First-principles data

Crystal; Space group; Case; Theory; Remark; Result
Ag9Al5Zn; R3; -; r2SCAN+rVV10; -; volume 18 Å³/atom
Hf4ZrS6Se4; P3m1; -; HSE06+D3; doubtful: the result may have an error that comes from the set-up or the analysis; mean electron mass 0.62 m_e
Bi2SbS2; C2/m; using the Bi2AsS2 cell parameters; DFT-r2SCAN; -; "mean distance to the nearest neighbour 2.630 Å; mean distance from the Sb site to its first shell of neighbours 2.752 Å"
CoPt5; C2/m; -; DFT-r2SCAN; -; net moment 0.6 μB/atom
CoPd2PtGe8; C2; -; DFT-r2SCAN; -; energy of formation -0.1 eV/atom
Cu2CoI4; Fmm2; +0.75% biaxial strain in the (001) plane; DFT-r2SCAN; -; "longest distance from Cu to its first shell of neighbours 2.613 Å; strain normal to the (001) plane -0.889 %"
Ta3TiMn8W4; Pm-3m; -; DFT-r2SCAN; -; density of states within about 0.4 eV of the Fermi level 0.617 states/eV per atom
Ta6Mo; I4/mmm; at 3 gigapascals; WC; -; volume 17 Å³/atom
Li2TeF6; P312; -; DFT-r2SCAN; -; energy relative to the P-31m order with 67% unlike pairs 64.96 meV/atom
HfSn2S4Se2; P-3m1; -; r2SCAN+D3(BJ); -; energy of formation -1.0 eV/atom
NOBrF4; I4cm; at 1 gigapascals; r2SCAN+D3(BJ); -; computed band gap 1.9 eV
Hf3S2Se2Te2; P3m1; -; r2SCAN+D3(BJ); -; "lattice constant a 3.766 Å; lattice constant c 18.96 Å; density 7.221 g/cm³; mean distance to the nearest neighbour 2.653 Å; shortest distance from Hf to its first shell of neighbours 2.530 Å; longest distance from Hf to its first shell of neighbours 2.866 Å"
VCo2; Fd-3m; -; PBEsol+DMFT; -; "largest lasting moment of a d shell in the paramagnet 0.491 μB; largest instantaneous moment of a d shell 1.986 μB; mass enhancement of the quasiparticles 1.500"
InGaSTe; Ima2; at 1.5 gigapascals; DFT-r2SCAN; -; "lattice constant a 6.753 Å; lattice constant b 7.699 Å; lattice constant c 8.109 Å; density 5.423 g/cm³; mean distance to the nearest neighbour 2.737 Å; shortest distance from Ga to its first shell of neighbours 3.161 Å"
Fe6Co3PdNi2; P4/mmm; -; DFT-HSE06; doubtful: it includes the strain energy of another functional's geometry; energy of formation -0.2 eV/atom
MnNbRh2; P4/mmm; -; DFT-PBEsol; -; lowest optical phonon at the zone centre (negative if imaginary) 51.96 cm⁻¹